1. ZnSnO3 with an amorphous structure, reaction Zn-O + NH3 → Zn-NH2 + H-O of one molecule with one Zn-O bond, for cleavage of an individual 1.92 Å Zn–O bond chosen for a low-lying transition state, target Zn bearing 4 O, departing O shared by 2 Zn and 1 Sn at 123° and 125° to that bond: r2SCAN+rVV10 (remark: a learned potential made the glass; other bonds change too; rough, as the saddle's unstable mode wasn't resolved; the attacked bond doesn't fully break) zero-point vibrational energy (ZPVE) correction to the saddle-point energy relative to the free molecule and the gas-free glass 0.11 eV
2. MgSiO3 with an amorphous structure, reaction Si-O + H2 → Si-H + H-O of one molecule with one Si-O bond, for cleavage of an individual 1.65 Å Si–O bond chosen for a low-lying transition state, target Si bearing 4 O, departing O shared by 1 Si and 2 Mg at 93° and 113° to that bond: r2SCAN+rVV10 (remark: a learned potential made the glass; other bonds change too; the highest of 2 saddles; rough, as the saddle's unstable mode wasn't resolved) zero-point vibrational energy (ZPVE) correction to the saddle-point energy relative to the free molecule and the gas-free glass 0.23 eV